DFT results

| Crystal | System | Method | Remark | Result |
|---|---|---|---|---|
| gas-phase reaction CoCp(CO)2 + C6H5OH → Co(OC6H5)(CO)2 + CpH | second reactant: a molecular model of a phenolic hydroxyl; surface modeled: an oxidised carbon mask, or a resist | ωB97X-D3(BJ) | - | r(Co–C) of the reacting bond in the first reactant 2.06 Å; Co-C Mayer BO (reacting bond, reactant 1) 2.08; Hirshfeld charge of Co in the first reactant 0.00 e; bond distance d(H–O) (reactant 2, reacting bond) 0.96 Å; BO_Mayer(H–O) of the reacting bond in reactant 2 0.96 |
| gas-phase reaction CoCp(CO)2 + Si(OH)4 → Co(OSi(OH)3)(CO)2 + CpH | second reactant: a molecular model of a silanol, in a model with no Si-H; surface modeled: silica | ωB97X-D3(BJ) | - | r(Co–C) of the reacting bond in the first reactant 2.06 Å; Co-C Mayer BO (reacting bond, reactant 1) 2.08; Hirshfeld charge of Co in the first reactant 0.00 e; bond distance d(H–O) (reactant 2, reacting bond) 0.96 Å; BO_Mayer(H–O) of the reacting bond in reactant 2 0.94 |
| transition state of the gas-phase reaction CoCp2 + SiH(NH2)3 → CoHCp + Si(NH2)3(cyclo[CHCHCHCHCH]) | doublet path; second reactant: a molecular model of a hydride on nitride; surface modeled: silicon nitride | ωB97X-D3(BJ) | another of the model's groups binds in the highest saddle, which may lie too low | Co···C separation in the bond undergoing cleavage 2.40 Å; bond order (Mayer) of the Co–C bond undergoing cleavage 0.53; Si···H separation in the bond undergoing cleavage 1.55 Å; bond order (Mayer) of the Si–H bond undergoing cleavage 0.69; Co-H distance (forming bond) 1.80 Å; Mayer bond order of the forming Co-H bond 0.29 |
| the gas-phase ligand exchange Co(CH2CHCH2)(CO)3 + BH3 → CoH(CO)3 + BH2CH2CHCH2 | - | ωB97X-D3(BJ) | - | r(Co–C) of the reacting bond in the first reactant 1.99 Å; Co-C Mayer BO (reacting bond, reactant 1) 1.93; Hirshfeld charge of Co in the first reactant -0.02 e; bond distance d(B–H) (reactant 2, reacting bond) 1.20 Å; BO_Mayer(B–H) of the reacting bond in reactant 2 0.98; q(B) (Hirshfeld, second reactant) 0.18 e |
| gaseous Co(CO)(NO)(PF3)⁻ | doublet, anion of: carbonyl(nitrosyl)(trifluorophosphine)cobalt | ωB97X-D3(BJ) | - | d(Co–C) 1.757 Å; d(Co–N) 1.706 Å; d(Co–P) 2.020 Å; θ(C–Co–N) 133 deg; θ(C–Co–P) 100 deg; θ(N–Co–P) 128 deg |
| the reactant complex of the gas-phase reaction CoCp(CO)2 + Si(OH)4 → Co(OSi(OH)3)(CO)2 + CpH | singlet; second reactant: a molecular model of a silanol, in a model with no Si-H; surface modeled: silica | ωB97X-D3(BJ) | - | r(Co–C) of the scissile bond 2.05 Å; Mayer bond order of the Co–C bond broken in the reaction 2.18; r(H–O) of the scissile bond 0.97 Å; Mayer bond order of the H–O bond broken in the reaction 0.89; separation of the cobalt and oxygen atoms between which the reaction forms a bond 3.36 Å; MBO of the Co–O bond that forms in the reaction 0.02 |
| transition state of the gas-phase ligand exchange Co(CH2CHCH2)(CO)3 + SiH3N(CH3)2 → Co(N(CH3)2)(CO)3 + SiH3CH2CHCH2 | singlet path | ωB97X-D3(BJ) | - | Co···C separation in the bond undergoing cleavage 2.19 Å; bond order (Mayer) of the Co–C bond undergoing cleavage 0.87; Si···N separation in the bond undergoing cleavage 1.90 Å; bond order (Mayer) of the Si–N bond undergoing cleavage 0.71; Co-N distance (forming bond) 2.09 Å; Mayer bond order of the forming Co-N bond 0.43 |
| the transition state of the gas-phase protolysis CoCp2 + N2H4 → Co(NH2NH)Cp + CpH | doublet path | ωB97X-D3(BJ) | - | Co···C separation in the bond undergoing cleavage 2.18 Å; bond order (Mayer) of the Co–C bond undergoing cleavage 0.86; H···N separation in the bond undergoing cleavage 1.60 Å; bond order (Mayer) of the H–N bond undergoing cleavage 0.19; Co-N distance (forming bond) 1.89 Å; Mayer bond order of the forming Co-N bond 0.86 |
| post-reaction complex of the gas-phase protolysis Co(CH2CHCH2)(CO)3 + HCOOH → Co(HCOO)(CO)3 + CH3CHCH2 | singlet | ωB97X-D3(BJ) | - | r(Co–C) of the scissile bond 2.10 Å; Mayer bond order of the Co–C bond broken in the reaction 1.16; r(H–O) of the scissile bond 4.43 Å; Mayer bond order of the H–O bond broken in the reaction 0.00; separation of the cobalt and oxygen atoms between which the reaction forms a bond 1.93 Å; MBO of the Co–O bond that forms in the reaction 0.66 |
| TS of the protolysis Co(CH2CHCH2)(CO)3(g) + CH3OH(g) → Co(CH3O)(CO)3(g) + CH3CHCH2(g) | triplet path | ωB97X-D3(BJ) | - | Co···C separation in the bond undergoing cleavage 2.46 Å; bond order (Mayer) of the Co–C bond undergoing cleavage 0.51; H···O separation in the bond undergoing cleavage 1.16 Å; bond order (Mayer) of the H–O bond undergoing cleavage 0.50; Co-O distance (forming bond) 1.98 Å; Mayer bond order of the forming Co-O bond 0.40 |
| transition state of the gas-phase silylation CoCp2 + SiH4 → Co(SiH3)Cp + CpH | quartet path | ωB97X-D3(BJ) | - | Co···C separation in the bond undergoing cleavage 2.24 Å; bond order (Mayer) of the Co–C bond undergoing cleavage 0.96; H···Si separation in the bond undergoing cleavage 1.97 Å; bond order (Mayer) of the H–Si bond undergoing cleavage 0.32; Co-Si distance (forming bond) 2.45 Å; Mayer bond order of the forming Co-Si bond 0.64 |
| gaseous CoMe | name: methylcobalt | ωB97X-D3(BJ) | - | d(Co–C) 1.932 Å |
| gaseous Co(CO)3 | name: tricarbonylcobalt | ωB97X-D3(BJ) | - | distance from the cobalt centre to a ligand carbon atom 1.828 Å; C–Co–C interatomic angle 120 deg |
| the transition state of the gas-phase protolysis Co(CH2CHCH2)(CO)3 + HCl → CoCl(CO)3 + CH3CHCH2 | triplet path | ωB97X-D3(BJ) | - | Co···C separation in the bond undergoing cleavage 2.09 Å; bond order (Mayer) of the Co–C bond undergoing cleavage 0.74; H···Cl separation in the bond undergoing cleavage 1.42 Å; bond order (Mayer) of the H–Cl bond undergoing cleavage 0.66; Co-Cl distance (forming bond) 2.98 Å; Mayer bond order of the forming Co-Cl bond 0.20 |
| gas-phase ligand exchange CoCp2 + AlCl3 → CoCpCl + AlCpCl2 | - | ωB97X-D3(BJ) | - | r(Co–C) of the reacting bond in the first reactant 2.08 Å; Co-C Mayer BO (reacting bond, reactant 1) 2.18; Hirshfeld charge of Co in the first reactant 0.12 e; bond distance d(Al–Cl) (reactant 2, reacting bond) 2.07 Å; BO_Mayer(Al–Cl) of the reacting bond in reactant 2 1.27; q(Al) (Hirshfeld, second reactant) 0.54 e |
| gas-phase conversion of Co(CH2CHCH2)(CO)3 to CoCl(CO)3 via protonolysis by HCl with release of CH3CHCH2 | - | ωB97X-D3(BJ) | - | r(Co–C) of the reacting bond in the first reactant 1.99 Å; Co-C Mayer BO (reacting bond, reactant 1) 1.93; Hirshfeld charge of Co in the first reactant -0.02 e; bond distance d(H–Cl) (reactant 2, reacting bond) 1.28 Å; BO_Mayer(H–Cl) of the reacting bond in reactant 2 0.99 |